DFT results

Formula; Symmetry; Case; Functional; Remark; Separation between the potassium atom and each of its 4 nearest silicon atoms [angstrom]; K–Si bond-stretching force constant (4 nearest Si neighbours) [eV/Å²]
4H-SiC; P6₃mc, No. 186; potassium incorporated on the carbon sublattice, 4H polytype, hexagonal (h) C site, charge +1, 2 unpaired electrons; HSE; from a small supercell, whose images affect the defect strongly; 2.63; 5.4